First-principles data

Crystal  Symmetry  System  Functional  Remark  A_iso(¹¹⁵In) [MHz]  Axial component of the ¹¹⁵In hyperfine tensor, (A∥ − a_iso)/2 [MHz]
bixbyite In2O3  Ia-3, #206  substitutional Li impurity at the In site (LiIn), charge -1, spin 1/2, on the In site with 6 O at a mean 2.19 Å, about C1 symmetry, nucleus: In with 6 O at 2.13 to 2.28 Å, 4.77 Å from the atom with the most spin  PBEsol on HSE06 geometries  this charge is never the stable one; the isotropic part lacks core polarization  -54.9  2.76
InGaZnO4  P2/m, #10  Al–F defect pair (Al_Ga–F_i), Ga and Zn ordered in rows, charge +2, spin 3/2, about C1 symmetry, nucleus: In with 6 O at 2.13 to 2.27 Å, 3.31 Å from the atom with the most spin  PBEsol on HSE06 geometries  the isotropic part lacks core polarization  -5.77  -0.15